Calculated properties

Sn3Co2La9 (#164) was studied in PET-OMat-S (machine-learned potential), where its frequency of the lowest Γ-point optical mode (negative values denote imaginary frequencies) equals 27.37 1/cm. Within MACE-MPA-0+D3(BJ) (machine-learned potential), C3S8 (P-1) (at 2 GPa) is found to have a frequency of the lowest Γ-point optical mode (negative values denote imaginary frequencies) of 43.05 1/cm. CuGePS (R3m) was studied in PBEsol, where its frequency of the lowest Γ-point optical mode (negative values denote imaginary frequencies) equals 71.87 1/cm. FeTeMoO6 (#18) was studied in rVV10 (remark: not the ground state), where its frequency of the lowest Γ-point optical mode (negative values denote imaginary frequencies) equals 51.80 1/cm.